MgIr2Sn2(11-20) slab [No. 164], 8.9-Å-thick slab by r2SCAN meta-GGA → mean distance to the nearest neighbour 2.668 Å, distance between the film's outermost nuclei 6.877 Å, shortest distance between two atoms 2.635 Å
GdRuSi(100) slab [No. 129], 8.3-Å-thick slab by DFT (PBEsol) → mean distance to the nearest neighbour 2.539 Å, distance between the film's outermost nuclei 6.425 Å, shortest distance between two atoms 2.384 Å
TiCuSb(001) slab [No. 139], 13.4-Å-thick slab by r2SCAN meta-GGA → mean distance to the nearest neighbour 2.726 Å, distance between the film's outermost nuclei 11.04 Å, shortest distance between two atoms 2.703 Å
ZrTiGeSi3(100) slab [No. 5], 6.5-Å-thick slab by r2SCAN meta-GGA → mean distance to the nearest neighbour 2.534 Å, distance between the film's outermost nuclei 4.746 Å, shortest distance between two atoms 2.417 Å
Co2PtNi2(10-11) slab [No. 166], 4.4-Å-thick slab by r2SCAN meta-GGA → mean distance to the nearest neighbour 2.378 Å, distance between the film's outermost nuclei 3.975 Å, shortest distance between two atoms 2.314 Å
ScHfRhZn(110) slab [No. 99], 4.6-Å-thick slab by r2SCAN meta-GGA → mean distance to the nearest neighbour 2.644 Å, distance between the film's outermost nuclei 2.409 Å, shortest distance between two atoms 2.535 Å
Mg6InGa5(010) slab [No. 12], 19.3-Å-thick slab by r2SCAN meta-GGA → mean distance to the nearest neighbour 2.909 Å, distance between the film's outermost nuclei 17.52 Å, shortest distance between two atoms 2.858 Å
BaYPt2(110) slab [No. 123], 7.5-Å-thick slab by r2SCAN meta-GGA → mean distance to the nearest neighbour 2.978 Å, distance between the film's outermost nuclei 5.863 Å, shortest distance between two atoms 2.834 Å